Computed values

At the binary-encounter-Bethe (BEB) theory on Hartree-Fock orbitals with an ωB97M-V threshold level, gaseous Mg(thd)2 (name: bis(2,2,6,6-tetramethyl-3,5-heptanedionato)magnesium) (remark: not checked against measurements) shows a maximum total ionisation cross section by electron impact of 59.4 Å² and an electron energy E_max at peak ionization cross section of 79 eV.